Task: estimate the r2SCAN result for Mn2Y2Ge2C (C2/m).
Answer: occupied Ge 4p band center relative to the Fermi level -3.12 eV, 2p orbital population per C atom (occupied states) 3.4 and occupied C 2p band center relative to the Fermi level -3.26 eV

Q: What does r2SCAN+rVV10 give for BiLa6As2Te3 (C2/m)?
A: The occupied Bi 6p band center relative to the Fermi level is -2.26 eV, the 4s orbital population per As atom (occupied states) is 1.5, the occupied As 4s band center relative to the Fermi level is -10.60 eV, the 4p orbital population per As atom (occupied states) is 3.8, the occupied As 4p band center relative to the Fermi level is -2.64 eV and the 5s orbital population per Te atom (occupied states) is 1.6.

Task: estimate the r2SCAN+U+rVV10 result for TlCu3Br8 (Pm).
Answer: occupied Br 4p band center relative to the Fermi level -2.88 eV

Task: estimate the r2SCAN+rVV10 result for UNiCsSe3 (Cmcm).
Answer: occupied U 5f band center relative to the Fermi level -0.78 eV, 4p orbital population per Se atom (occupied states) 4.6 and occupied Se 4p band center relative to the Fermi level -3.20 eV

Task: estimate the r2SCAN+rVV10 result for In4As3Te (I-42m).
Answer: occupied As 4p band center relative to the Fermi level -4.06 eV, 5s orbital population per Te atom (occupied states) 1.7, occupied Te 5s band center relative to the Fermi level -12.70 eV, 5p orbital population per Te atom (occupied states) 4.3 and occupied Te 5p band center relative to the Fermi level -4.24 eV

Task: estimate the r2SCAN result for Sc4Mo2C3S3 (C2/c).
Answer: occupied S 3p band center relative to the Fermi level -4.73 eV

Task: estimate the r2SCAN+rVV10 result for La6Bi3Sb2Se (C2/m).
Answer: occupied Bi 6p band center relative to the Fermi level -2.08 eV, 5s orbital population per Sb atom (occupied states) 1.5, occupied Sb 5s band center relative to the Fermi level -9.05 eV, 5p orbital population per Sb atom (occupied states) 3.7, occupied Sb 5p band center relative to the Fermi level -2.26 eV and 4p orbital population per Se atom (occupied states) 4.6

Task: estimate the r2SCAN result for GaY4Se3 (Pm-3m).
Answer: occupied Se 4p band center relative to the Fermi level -4.92 eV

Q: What does r2SCAN+rVV10 give for InBa2SbAs (P2_1/m)?
A: The occupied Sb 5s band center relative to the Fermi level is -8.91 eV, the 5p orbital population per Sb atom (occupied states) is 4.2, the occupied Sb 5p band center relative to the Fermi level is -1.91 eV, the 4s orbital population per As atom (occupied states) is 1.7, the occupied As 4s band center relative to the Fermi level is -9.89 eV and the 4p orbital population per As atom (occupied states) is 4.6.

Q: What does r2SCAN give for In4MgCuS8 (R3m)?
A: The occupied S 3p band center relative to the Fermi level is -2.43 eV.

Q: What does r2SCAN give for CoMnYC2 (I-4m2)?
A: The occupied C 2p band center relative to the Fermi level is -4.71 eV.

Q: What does r2SCAN+rVV10 give for Th6PSe3S2 (C2/m)?
A: The occupied Se 4p band center relative to the Fermi level is -5.00 eV, the 3p orbital population per S atom (occupied states) is 4.2 and the occupied S 3p band center relative to the Fermi level is -5.46 eV.

Task: estimate the r2SCAN+rVV10 result for AgBiIn4Se8 (R3m).
Answer: occupied In 5s band center relative to the Fermi level -6.07 eV, 5p orbital population per In atom (occupied states) 1.6, 4p orbital population per Se atom (occupied states) 4.6 and occupied Se 4p band center relative to the Fermi level -2.48 eV

Task: estimate the r2SCAN+rVV10 result for BiAg3Te4 (Pmn2_1).
Answer: occupied Te 5s band center relative to the Fermi level -11.10 eV, 5p orbital population per Te atom (occupied states) 4.5 and occupied Te 5p band center relative to the Fermi level -2.55 eV

Task: estimate the r2SCAN result for GaY4C2S (P-6m2).
Answer: occupied C 2p band center relative to the Fermi level -1.35 eV, 3p orbital population per S atom (occupied states) 4.7 and occupied S 3p band center relative to the Fermi level -3.69 eV

Q: What does r2SCAN+rVV10 give for SnY4AsTe2 (P2/m)?
A: The occupied Te 5p band center relative to the Fermi level is -4.12 eV.